Computed values

Q: What does DFT-r2SCAN give for a 2D sheet of In₂SSeTe?
A: The unit-cell parameter a is 4.043 Å, the lattice parameter b is 4.062 Å and the vertical height h between the lowest and highest atoms is 6.812 Å.

Task: estimate the DFT-r2SCAN result for N substituting for O (next to 2 Hf and 1 Ti) in HfTiO4 in P-421m (1 in 16).
Answer: net spin magnetization integrated over the cell 0.999 μB and largest atomic spin magnetic moment 0.539 μB